Calculated properties

[r²SCAN] α-cristobalite SiO2(101) at a coverage of 4.9 F/nm², recoil ejection of SiF from the surface, surface-normal impulse toward the vacuum on all of SiF, linked to the slab by 3 Si–O bonds, its Si located 1.45 Å below the uppermost atom, 1.63 nm² cell at 0 K: mean length of its Si-O bonds to the surface (before the kick) = 1.61 Å, Si-F bond length within the group (before the kick) = 1.57 Å, sum of Bader charges over the group's atoms prior to recoil = 2.41 e, q(Si) of the kicked atom (Bader partitioning, before recoil) = 3.24 e, mean Bader charge ⟨q_O⟩ of its bonding partners before the recoil = -1.62 e